Simulation summary

Compound  Symmetry  Theory  Remark  Mixing energy relative to CsNiC2N2Br and CsPdC2N2Br in the I4/mmm structure [meV atom⁻¹]
Cs2NiPdC4N4Br2  No. 139  DFT (LDA)  doubtful: it includes the strain energy of another functional's geometry  0.904